Calculated properties

NbTaK₂O₆ (space group Cm, No. 8), +2% uniaxial strain along [001] by PBEsol (remark: doubtful) -> electron effective mass 0.54 m_e
hexalithium uranate (space group R3̄m, No. 166), +2% biaxial strain in the (0001) plane by HSE06 (remark: doubtful) -> electron effective mass 8.87 m_e
BaNb2O6 (space group Pmma), +0.8% biaxial strain in the (010) plane by EV93 (remark: doubtful: the result may have an error that comes from the set-up or the analysis) -> electron effective mass 0.68 m_e
mercury(II) molybdate (space group P2/c, No. 13) by TPSS -> electron effective mass 0.90 m_e
Cd₅SeTe₄ (space group I4̄, No. 82), +2.25% shear strain between [110] and [001] by LDA -> electron effective mass 0.04 m_e
C₁₆H₁₄IN₃S₂ (space group P1, No. 1), at 4.5 GPa by HSE06+D3(BJ) -> electron effective mass 2.19 m_e
Al8As7Sb (space group R3) by TASK -> electron effective mass 0.16 m_e
C₁₂H₁₂N₂Te₂ (space group P1̄, No. 2) by r²SCAN+D3(BJ) -> electron effective mass 1.25 m_e
PdNiSr₂S₄ (space group C2/m, No. 12) by r2SCAN (remark: doubtful: the gap is so narrow that the bands may be inverted) -> electron effective mass 0.70 m_e
ZrSr₅BaO₈ (space group Immm, No. 71) by PBEsol -> electron effective mass 0.65 m_e
IrKCs₂O₆ (space group Fm3̄m, No. 225) by TASK -> electron effective mass 1.56 m_e
Cu4Zn2SiGeS8 (space group C2), +2% uniaxial strain along [010] by BEEF-vdW -> electron effective mass 0.22 m_e
monoclinic ZrO2 (space group P21/c), +3% shear strain between [010] and [100] by HSE06 (remark: doubtful: the k-points may have missed a band edge, or a crossing of bands) -> electron effective mass 1.68 m_e
NiPtTi₂Ge₂ (space group R3m, No. 160) by mTASK -> electron effective mass 2.83 m_e
ZnMgCd₆S₆Se₂ (space group Fmm2, No. 42), +1.2% biaxial strain in the (010) plane by AK13 -> electron effective mass 0.29 m_e
SrGe₂Te₃ (space group P3̄m1, No. 164) by HSE12 -> electron effective mass 0.21 m_e
SnCs₂Br₄I₂ (space group I4/mmm, No. 139) by BLYP -> electron effective mass 0.41 m_e
MgCN2 (space group R-3m), -2% uniaxial strain along [0001] by PBEsol -> electron effective mass 0.96 m_e
wolframite-type gallium tantalate, +3% biaxial strain in the (001) plane, other dimensions held by SG4 -> electron effective mass 0.91 m_e
ZnN6 (space group C2), at 6 GPa by LDA -> electron effective mass 0.90 m_e
K2Na3Br5 (space group C2/m) by r2SCAN -> electron effective mass 0.37 m_e
zinc cyanamide (space group R3̄m, No. 166) by LDA (remark: doubtful) -> electron effective mass 0.67 m_e
Si₂CN₄ (space group Aea2, No. 41), +1% uniaxial strain along [010] by WC -> electron effective mass 0.92 m_e
SrN₆ (space group P2₁/m, No. 11) by PBEsol -> electron effective mass 1.54 m_e
Zn₄HgS₅ (space group I4̄, No. 82) by PBEsol -> electron effective mass 0.14 m_e
CaSrS₂O₈ (space group R3̄, No. 148), -1.6% uniaxial strain along [0001] by PBEsol -> electron effective mass 0.49 m_e
Bi₂Sb₂STe₅ (space group R3m, No. 160), +2% uniaxial strain along [11-20] by LDA -> electron effective mass 0.19 m_e
Ni2In-type barium fluoride, at 4 GPa by PBEsol -> electron effective mass 0.56 m_e
CsB₃S₅ (space group P1, No. 1) by r²SCAN-L -> electron effective mass 1.23 m_e
Ag₃ClI₂ (space group Imm2, No. 44) by LDA -> electron effective mass 0.16 m_e
C₆H₄ClN₃ (space group Fdd2, No. 43) by HSE06+D3(BJ) -> electron effective mass 3.16 m_e
C₃H₉ClSi (space group P2₁/m, No. 11), at 8 GPa by HSE06+D3 -> electron effective mass 1.07 m_e